Simulation summary

Calculations on FrZnCmTe3 [Cmcm] with r²SCAN+rVV10 yield an electron effective mass of 0.67 electron masses.